First-principles data

Calculations on a neutral magnesium vacancy defect (VMg) in tetragonal MgRbSb (space group P4/nmm, No. 129) (48-atom cell) with DD-RSH-CAM yield a computed widest DOS gap near the Fermi level E_F of 1.251 eV, a net magnetic moment of the simulation cell (spin only) of 2 Bohr magnetons and a maximum site-projected spin moment of 0.200 Bohr magnetons.
Calculations on a (100)-oriented tetragonal GaNiRuV surface (space group I-4m2, No. 119) (5.7 Å film) with PBEsol yield a work function Φ of 4.7 eV.
Calculations on the neutral chlorine interstitial (Cl(i)) in triclinic N6Zn (space group P1, No. 1) (28-atom cell) with HSE06 yield a computed widest DOS gap near the Fermi level E_F of 3.574 eV, a computed gap between the highest occupied and lowest unoccupied levels of 0.943 eV, a net magnetic moment of the simulation cell (spin only) of 1 Bohr magnetons and a maximum site-projected spin moment of 0.252 Bohr magnetons.
With PET-OMat-S (machine-learned potential), we obtain for a neutral sulfur vacancy defect (VS) (4-fold site) in monoclinic CdNaS3Sb (space group C2/c, No. 15) (24-atom cell, from the pure elements) a defect formation energy of 1.6 eV.